Computed values

r²SCAN+rVV10 gives the reaction [CHO2]* + HfCl4 → Cl* + [CHO2]HfCl3 at a full inhibitor layer of HCOOH (bound by HCOOH + OH* → CHO2* + H2O; 4.1 per nm²), less one molecule per cell, on OH-terminated amorphous SiO2 (4.1 OH nm⁻²) (simulation cell cross-section 1.45 nm²) (remark: an unconfirmed saddle; one patch of a glass that a learned potential made; the slab has a lower form) a q_Bader of the reacting Si atom at the transition state of 3.29 e, a q_Bader of the reacting O atom at the transition state of -1.39 e, a q_Bader of the reacting Hf atom at the transition state of 2.52 e and a q_Bader of the reacting Cl atom at the transition state of -0.68 e.